{"compound": "Cu2Ag7", "space_group": "P-31m", "system": "at p = 3 GPa", "method": "r2SCAN", "volume change [%]": -2.497}
{"compound": "NaLaTi2O6", "space_group": "P4/mmm", "system": "at p = 10 GPa", "method": "r2SCAN", "volume change [%]": -4.534}
{"compound": "Sn3Si2", "space_group": "R-3m", "system": "at p = 0.5 GPa", "method": "r2SCAN", "volume change [%]": -0.859}
{"compound": "Cr2PdTe6", "space_group": "P-31m", "system": "at p = 8 GPa", "method": "PBEsol", "volume change [%]": -10.64}
{"compound": "Mo3VS8", "space_group": "P-6m2", "system": "at p = 4.5 GPa", "method": "rev-vdW-DF2", "volume change [%]": -7.119}
{"compound": "Be8CoIrAl2", "space_group": "P-4m2", "system": "at 1.5 GPa", "method": "HSE06", "volume change [%]": -0.850}
{"compound": "Mg2Al2Se5", "space_group": "P-3m1", "system": "at 3 GPa", "method": "HSE06+D3", "volume change [%]": -6.451}
{"compound": "Sc2InGa2N5", "space_group": "R3m", "system": "at p = 1.5 GPa", "method": "r2SCAN", "volume change [%]": -0.682}